DFT results

The reaction Mo(CO)6 → Mo(CO)5* + CO at a full inhibitor layer of bis(dimethylamino)dimethylsilane (bound by SiMe2(NMe2)2 + H* → SiC4H12N* + C2H7N; 2.1 per nm²) on a-SiO2 with an OH site density of 4.1 sites/nm² (1.45 nm² cell, gas at 10 Pa) was studied in transition-state theory on optB88-vdW//r²SCAN+rVV10 (remark: not checked against measurements; one patch of a glass that a learned potential made; the slab has a lower form; with estimated vibrations), where its log10 of the net rate per site in s⁻¹ at 150 °C, ignoring competing reactions equals -10.7, its log10 of the net rate per site in s⁻¹ at 250 °C, ignoring competing reactions equals -8.6 and its log10 of the net rate per site in s⁻¹ at 350 °C, ignoring competing reactions equals -7.2.